Computed values

crystal; symmetry; system; method; remark; surface formation energy [J m⁻²]
TaW4Mo5; P4/mmm; (101) surface, 6.2 Å film; r2SCAN; -; 3.8
HgZn2S3; R3m; (11-20) surface, 3.9 Å film; SevenNet-0 (machine-learned potential); -; 0.2
monoclinic NiTi2P; P21/m; (001) face, film thickness 12.9 Å; MACE-MPA-0 (machine-learned potential); -; 2.2
tetragonal Zn3Zr2; P4/mbm; (100) face, film thickness 12.9 Å; r2SCAN; -; 1.9
cubic InCuRhNb; F-43m; (110) face, film thickness 4.4 Å; HSE06; doubtful: it includes the strain energy of another functional's geometry; 1.7
Ti2NbSn; Ama2; (110) surface, 10.7 Å film; r2SCAN; -; 1.8
hexagonal PtHfGe; P-62m; (10-10) face, film thickness 11.6 Å; PET-OMat-S (machine-learned potential); -; 1.8
tetragonal Bi2Ca2Sr2S; I4/mmm; (100) face, film thickness 12.9 Å; PBEsol; -; 0.6
Cu4Al3; R3m; (11-20) surface, 6.8 Å film; r2SCAN; -; 1.3
hexagonal TaTi2; P6/mmm; (10-11) face, film thickness 9.1 Å; PET-MAD-S 1.6 (machine-learned potential); doubtful: the cells may differ in a second way, such as a distortion that only some of them made, so their differences needn't come from the stated change; 2.4
orthorhombic Nb3CN2; Immm; (001) face, film thickness 14.1 Å; r2SCAN; -; 2.0
monoclinic silver antimony sulfide (AgSbS2); P2/c; (001) face, film thickness 5.4 Å; HSE06; -; 0.1
Mg3Zn2In; P4/mmm; (110) surface, 9.2 Å film; PBEsol+D3(BJ); doubtful: it includes the strain energy of another functional's geometry; 1.2
cubic MoV; Pm-3m; (110) face, film thickness 12.9 Å; r2SCAN; -; 2.9
Si3CSn2; Cm; (010) surface, 3.8 Å film; PBEsol; -; 0.8
NaZrS2; R-3m; (11-20) surface, 9.1 Å film; TM; doubtful: it includes the strain energy of another functional's geometry; 0.8
rhombohedral AlMo2C; R3m; (11-20) face, film thickness 4.5 Å; MACE-MPA-0 (machine-learned potential); -; 2.5
tetragonal Al4RhRu3; I4/mmm; (100) face, film thickness 10.5 Å; PET-OMAD-S (machine-learned potential); -; 2.4
orthorhombic TiWSi2; Pmn21; (100) face, film thickness 7.9 Å; MACE-MPA-0 (machine-learned potential); -; 1.7
HgTl; Pm-3m; (110) surface, 5.3 Å film; r2SCAN+SOC; -; 0.3
monoclinic Al2Au8Mg; C2/m; (100) face, film thickness 13.8 Å; WC; doubtful: it includes the strain energy of another functional's geometry; 1.4
9R lithium; R-3m; (0001) face, film thickness 5.0 Å; PET-MAD-S 1.6 (machine-learned potential); -; 0.5
PdTl2Cl6; Fm-3m; (110) surface, 13.7 Å film; PBEsol; -; 0.1
SrY4Rh5; P4/mmm; (110) surface, 9.6 Å film; r2SCAN+SOC; doubtful: it includes the strain energy of another functional's geometry; 1.3